Simulation summary

Compound & Case & Functional & Remark & Solution energy (taking up rutile GeO2 and giving off rutile TiO2) [eV per Ge] & Change on doping in the vacuum-level step (face near the dopants minus far face) [eV] \\
\hline
substrate-free TiO2 film (tetragonal rutile, P42/mnm) with (110) orientation and 6 layers of cations & 2×1 cell, bare, 1 Ge_Ti per 38 Å² cell, dopants in the second cation layer & r2SCAN+rVV10 & not checked against measurements & 0.300 & -0.02 \\